With r²SCAN, we obtain for Zn3Sn (P-1, triclinic) a real part ε_1 of the complex permittivity for 633 nm light of -9.2 and an ε″(633 nm) of 32.

Calculations on FeP3 (Im-3, cubic) with r²SCAN yield a real part ε_1 of the complex permittivity for 633 nm light of 16 and an ε″(633 nm) of 6.6.

With r2SCAN+rVV10, we obtain for Cu2HgGeTeSe3 (Cm) a real part ε_1 of the complex permittivity for 633 nm light of 7.4 and an ε″(633 nm) of 7.4.

Calculations on LiRuIn2 (Fm-3m) with r²SCAN yield a real part ε_1 of the complex permittivity for 633 nm light of -6.0 and an ε″(633 nm) of 13.

Calculations on CuPdRh2O6 (Cmmm, orthorhombic) with r2SCAN+U yield a real part ε_1 of the complex permittivity for 633 nm light of 9.1 and an ε″(633 nm) of 5.8.

With r²SCAN, we obtain for YSc2Au4Si4 (Immm, orthorhombic) a real part ε_1 of the complex permittivity for 633 nm light of 9.0 and an ε″(633 nm) of 23.

Calculations on CaLaAg4Si4 (P4/mmm, tetragonal) with r²SCAN yield a real part ε_1 of the complex permittivity for 633 nm light of 0.53 and an ε″(633 nm) of 15.

Calculations on Y6Ru2Ga (Immm, orthorhombic) with r²SCAN yield a real part ε_1 of the complex permittivity for 633 nm light of -0.99 and an ε″(633 nm) of 22.

Calculations on Co3NiSi4 (R3, rhombohedral) with r²SCAN yield a real part ε_1 of the complex permittivity for 633 nm light of 12 and an ε″(633 nm) of 15.

Calculations on Hf2Ni7 (C2/m, monoclinic) with r²SCAN yield a real part ε_1 of the complex permittivity for 633 nm light of -6.8 and an ε″(633 nm) of 25.

Calculations on ScNi5Si2 (Immm, orthorhombic) with r²SCAN yield a real part ε_1 of the complex permittivity for 633 nm light of -7.8 and an ε″(633 nm) of 20.

Calculations on PdAu6Al2 (C2/m, monoclinic) with r²SCAN yield a real part ε_1 of the complex permittivity for 633 nm light of -11 and an ε″(633 nm) of 11.